## (100)-oriented HInO₂ surface (space group #31), 4.9 Å film
DFT-PBEsol results
surface energy: 1.4 J/m2

## (001)-oriented BaAg₂TiSe₄ surface (space group #23), 8.4 Å film
DFT (LDA) results
remark: doubtful: it includes the strain energy of another functional's geometry
surface energy: 0.4 J/m2

## (100)-oriented LaCu₂Si₂ surface (space group #139), 6.2 Å film
DFT-r2SCAN results
surface energy: 1.6 J/m2

## (001)-oriented rutile IrO₂ surface, 6.3 Å film
DFT-PBEsol results
surface energy: 2.6 J/m2

## (100)-oriented Ga-I surface, 9.1 Å film
BLYP results
remark: doubtful: it includes the strain energy of another functional's geometry
surface energy: 0.2 J/m2
experiment: Ga (Cmce): mean surface energy 0.767 J/m² (283 to 293 K)

## (010)-oriented Cd₂ZnSeTe₂ surface (space group #44), 4.4 Å film
DFT (LDA) results
remark: doubtful: it includes the strain energy of another functional's geometry
surface energy: 0.3 J/m2

## (001)-oriented HfTa₂Ge₆ surface (space group #21), 13.7 Å film
DFT-r2SCAN results
surface energy: 2.0 J/m2

## YLuO3 (space group P63/mmc), (11-20) surface, 3.6 Å film
PET-MAD-S 1.6 (machine-learned potential) results
surface energy: 1.2 J/m2

## NaCrSe2 (space group R-3m), (11-20) surface, 7.4 Å film
PBEsol+U results
remark: doubtful: it includes the strain energy of another functional's geometry
surface energy: 0.7 J/m2

## (100)-oriented InAl₂As₃ surface (space group #119), 8.2 Å film
SCAN results
remark: doubtful: it includes the strain energy of another functional's geometry
surface energy: 0.8 J/m2

## (010)-oriented Ir₃Rh surface (space group #12), 6.8 Å film
DFT-r2SCAN results
remark: doubtful: it includes the strain energy of another functional's geometry
surface energy: 3.0 J/m2

## (001)-oriented ε-FeSi surface, 8.8 Å film
CHGNet 0.3.0 (machine-learned potential) results
surface energy: 0.9 J/m2

## (110)-oriented L10 CoPt surface (space group #123), 9.4 Å film
CHGNet 0.3.0 (machine-learned potential) results
surface energy: 1.3 J/m2

## Al2NP (space group P3m1), (11-20) surface, 3.5 Å film
DFT-PBE results
surface energy: 0.4 J/m2

## (11-20)-oriented Cd₅S₄Se surface (space group #160), 8.5 Å film
DFT-PBE results
surface energy: 0.3 J/m2

## (110)-oriented LiMg₂Ga surface (space group #225), 6.9 Å film
DFT-PBEsol results
remark: doubtful: it includes the strain energy of another functional's geometry
surface energy: 0.8 J/m2

## (010)-oriented AgCuAl surface (space group #44), 7.9 Å film
PET-OMat-S (machine-learned potential) results
surface energy: 1.3 J/m2

## (010)-oriented Ge₂SiN₄ surface (space group #11), 7.6 Å film
DFT-PBEsol results
surface energy: 2.4 J/m2

## (110)-oriented Hf₂TiC₂O surface (space group #139), 9.1 Å film
MACE-MPA-0 (machine-learned potential) results
surface energy: 1.8 J/m2

## hcp Hf (space group P63/mmc), (10-10) surface, 13.9 Å film
DFT-PBE results
surface energy: 1.9 J/m2

## (111)-oriented fcc Ba surface, 3.6 Å film
MS2 results
surface energy: 0.4 J/m2

## (11-20)-oriented Ga₂NP surface (space group #160), 7.1 Å film
PBE+D3(BJ) results
remark: doubtful: it includes the strain energy of another functional's geometry
surface energy: 0.8 J/m2

## (010)-oriented HfTiO₄ surface (space group #13), 11.2 Å film
DFT-PBE results
surface energy: 0.9 J/m2

## (11-20)-oriented Al₃PAs₂ surface (space group #156), 7.9 Å film
vdW-DF-cx results
remark: doubtful: it includes the strain energy of another functional's geometry
surface energy: 1.0 J/m2